Calculated properties

crystal  space group  theory  result
IrPd2Ga2  Cmmm  r²SCAN  electrons per atom (filled shells, Ir 5d) 8.1; band centre from the Fermi level (filled shells, Ir 5d) -3.35 eV; electrons per atom (filled shells, Pd 4d) 9.3; band centre from the Fermi level (filled shells, Pd 4d) -3.16 eV; electrons per atom (filled shells, Ga 4s) 1.0; band centre from the Fermi level (filled shells, Ga 4s) -8.17 eV
Th2RhB10  Pbam  r²SCAN  electrons per atom (filled shells, Th 6d) 2.2; band centre from the Fermi level (filled shells, Th 6d) -4.49 eV; electrons per atom (filled shells, Th 5f) 0.7; band centre from the Fermi level (filled shells, Th 5f) -2.60 eV; electrons per atom (filled shells, Rh 4d) 7.9; band centre from the Fermi level (filled shells, Rh 4d) -3.96 eV
monoclinic SnLi2Rb2O4  #12  r²SCAN  electrons per atom (filled shells, Rb 4p) 5.9; band centre from the valence band top (filled shells, Rb 4p) -10.16 eV; electrons per atom (filled shells, Sn 5s) 0.8; band centre from the valence band top (filled shells, Sn 5s) -5.58 eV; electrons per atom (filled shells, Sn 5p) 1.0; band centre from the valence band top (filled shells, Sn 5p) -3.03 eV
orthorhombic C6H4B2O4  #61  r2SCAN+rVV10  electrons per atom (filled shells, O 2p) 4.6; band centre from the valence band top (filled shells, O 2p) -5.51 eV
orthorhombic La4O4Se3  #38  r²SCAN  electrons per atom (filled shells, La 5d) 1.3; band centre from the valence band top (filled shells, La 5d) -3.00 eV; electrons per atom (filled shells, La 4f) 0.2; band centre from the valence band top (filled shells, La 4f) -2.23 eV; electrons per atom (filled shells, O 2p) 4.7; band centre from the valence band top (filled shells, O 2p) -2.83 eV
tetragonal Ga4AuIr3La2  #115  r²SCAN  electrons per atom (filled shells, La 5d) 2.0; band centre from the Fermi level (filled shells, La 5d) -2.93 eV; electrons per atom (filled shells, La 4f) 0.2; band centre from the Fermi level (filled shells, La 4f) -1.94 eV; electrons per atom (filled shells, Ir 5d) 8.1; band centre from the Fermi level (filled shells, Ir 5d) -2.64 eV
Ca3SnS4  P4/mmm  r²SCAN  electrons per atom (filled shells, Sn 5s) 1.9; band centre from the valence band top (filled shells, Sn 5s) -6.16 eV; electrons per atom (filled shells, Sn 5p) 1.7; electrons per atom (filled shells, S 3p) 5.2; band centre from the valence band top (filled shells, S 3p) -3.61 eV
orthorhombic In4PbS7  #31  r2SCAN+rVV10  electrons per atom (filled shells, S 3p) 4.6; band centre from the valence band top (filled shells, S 3p) -2.04 eV
monoclinic Zr4GeSb7  #6  r²SCAN  electrons per atom (filled shells, Zr 4d) 3.2; band centre from the Fermi level (filled shells, Zr 4d) -2.32 eV; electrons per atom (filled shells, Ge 4s) 1.5; band centre from the Fermi level (filled shells, Ge 4s) -8.35 eV; electrons per atom (filled shells, Ge 4p) 2.8; band centre from the Fermi level (filled shells, Ge 4p) -3.19 eV
monoclinic BiCa4AsBr2  #10  r2SCAN+rVV10  electrons per atom (filled shells, Bi 6s) 1.8; band centre from the valence band top (filled shells, Bi 6s) -9.90 eV; electrons per atom (filled shells, Bi 6p) 5.0; band centre from the valence band top (filled shells, Bi 6p) -1.18 eV; electrons per atom (filled shells, As 4s) 1.8; band centre from the valence band top (filled shells, As 4s) -9.70 eV
orthorhombic GaPd2Dy  #62  r²SCAN  electrons per atom (filled shells, Ga 4p) 2.3; band centre from the Fermi level (filled shells, Ga 4p) -2.94 eV
cubic Mg4P6N12Te  #217  r²SCAN  electrons per atom (filled shells, P 3p) 1.4; band centre from the valence band top (filled shells, P 3p) -6.87 eV; electrons per atom (filled shells, N 2p) 4.5; band centre from the valence band top (filled shells, N 2p) -3.42 eV; electrons per atom (filled shells, Te 5s) 1.8; band centre from the valence band top (filled shells, Te 5s) -9.06 eV
monoclinic C12H17NS  #4  r2SCAN+rVV10  electrons per atom (filled shells, S 3p) 4.0; band centre from the valence band top (filled shells, S 3p) -2.37 eV
Ba2CrTe3  Pnma  r2SCAN+rVV10  electrons per atom (filled shells, Te 5p) 5.2; band centre from the Fermi level (filled shells, Te 5p) -2.36 eV
monoclinic Zn2CuAsO6  #15  r²SCAN  electrons per atom (filled shells, Cu 3d) 9.0; band centre from the valence band top (filled shells, Cu 3d) -2.82 eV; electrons per atom (filled shells, Zn 3d) 9.9; band centre from the valence band top (filled shells, Zn 3d) -4.82 eV; electrons per atom (filled shells, As 4s) 0.6; band centre from the valence band top (filled shells, As 4s) -10.04 eV
monoclinic Sn2Pt3Ge2  #12  r²SCAN  electrons per atom (filled shells, Pt 5d) 9.0; band centre from the Fermi level (filled shells, Pt 5d) -3.98 eV; electrons per atom (filled shells, Sn 5s) 1.5; band centre from the Fermi level (filled shells, Sn 5s) -7.33 eV; electrons per atom (filled shells, Sn 5p) 2.4; band centre from the Fermi level (filled shells, Sn 5p) -3.34 eV